Calculations on the C(N) defect in willemite-II Si₃N₄ (substitution level 1/16) with GGA-PBE yield a net spin magnetic moment per cell of 1 Bohr magnetons and a highest spin moment of any atom of 0.346 Bohr magnetons. With r²SCAN, we obtain for the Vac(Rb) (q = 0) defect in RbLaS₂ (space group R-3m) (28-atom supercell) a net spin magnetic moment per cell of 0.908 Bohr magnetons and a highest spin moment of any atom of 0.081 Bohr magnetons. With PBE+D3(BJ), we obtain for the Vac(Si) (q = 0) defect in ordered Ge₀.₅Si₀.₅O₂ (space group Pc) (24-atom supercell) a net spin magnetic moment per cell of 4 Bohr magnetons and a highest spin moment of any atom of 0.971 Bohr magnetons. With GGA-PBEsol, we obtain for the Cl(S) defect (4-fold site) in perovskite BaZrS₃ (4.17% Cl doping) (remark: doubtful) a net spin magnetic moment per cell of 0.230 Bohr magnetons and a highest spin moment of any atom of 0.032 Bohr magnetons. Calculations on O substituting for N (next to 3 Ge) in Ge3Si3N8 (space group P-6) (1 in 16) with GGA-PBEsol (remark: doubtful) yield a net spin magnetic moment per cell of 0.332 Bohr magnetons and a highest spin moment of any atom of 0.034 Bohr magnetons. Calculations on a neutral Sr vacancy in Sr2Co2O5 (space group P4/mmm) (36-atom cell) with WC yield a net spin magnetic moment per cell of 23.13 Bohr magnetons and a highest spin moment of any atom of 2.350 Bohr magnetons. With GGA-PBEsol, we obtain for a neutral F vacancy (site 4 of 4) in Mg3CdF8 (space group P2/m) (24-atom cell) (remark: doubtful) a net spin magnetic moment per cell of 0.122 Bohr magnetons and a highest spin moment of any atom of 0.022 Bohr magnetons. With GGA-PBEsol, we obtain for Sr substituting for Al in AlN (space group Fm-3m) (1 in 27) (remark: doubtful) a net spin magnetic moment per cell of 0.355 Bohr magnetons and a highest spin moment of any atom of 0.020 Bohr magnetons. Calculations on a neutral Zr vacancy in HfZrO4 (space group P-4m2) (under -0.75% of biaxial strain in the (001) plane, 24-atom cell) with LDA yield a net spin magnetic moment per cell of 4 Bohr magnetons and a highest spin moment of any atom of 0.359 Bohr magnetons. Calculations on N substituting for O (site 2 of 3) in In2Si2O7 (space group C2/m) (14.3% N) with PBE+D3(BJ) yield a net spin magnetic moment per cell of 1 Bohr magnetons and a highest spin moment of any atom of 0.472 Bohr magnetons. Calculations on the P(Se) defect (site 1 of 4) in SnPtS₂Se₂ (space group P3m1) (substitution level 1/12) with GGA-PBE (remark: doubtful: the moment doesn't fit the electron count, so bands are partly filled on this k-mesh) yield a net spin magnetic moment per cell of 0.862 Bohr magnetons and a highest spin moment of any atom of 0.347 Bohr magnetons. With PBE+D3(BJ), we obtain for Sb substituting for Te (site 2 of 3) in Ga2TeSe (space group Cm) (1 in 9) (remark: doubtful) a net spin magnetic moment per cell of 0.498 Bohr magnetons and a highest spin moment of any atom of 0.084 Bohr magnetons. Calculations on the Ta(Cr) (q = 0) defect in CrTaO₄ (space group Cmmm) (-3% biaxial strain in the (001) plane ({001} in the parent tetragonal cell), 24-atom supercell) with GGA-PBEsol (remark: doubtful: the moment doesn't fit the electron count, so bands are partly filled on this k-mesh) yield a net spin magnetic moment per cell of 10.45 Bohr magnetons and a highest spin moment of any atom of 2.884 Bohr magnetons. With PBE+D3(BJ), we obtain for the Pb(In) defect in InAl₃Ga₂N₆ (space group Cm) (substitution level 1/4) (remark: doubtful: the moment doesn't fit the electron count, so bands are partly filled on this k-mesh) a net spin magnetic moment per cell of 0.889 Bohr magnetons and a highest spin moment of any atom of 0.202 Bohr magnetons. With GGA-PBEsol, we obtain for the Vac(O) (q = 0) defect in rutile TiO₂ (24-atom supercell) (remark: doubtful: the run may have ended in a false, metastable or unconverged electronic or spin state) a net spin magnetic moment per cell of 0.009 Bohr magnetons and a highest spin moment of any atom of 0.004 Bohr magnetons. With r²SCAN+rVV10, we obtain for the Vac(H) (q = 0) defect in H₂CoO₂ (space group C2/m) (30-atom supercell) (remark: doubtful: the moment doesn't fit the electron count, so bands are partly filled on this k-mesh) a net spin magnetic moment per cell of 0.671 Bohr magnetons and a highest spin moment of any atom of 2.979 Bohr magnetons.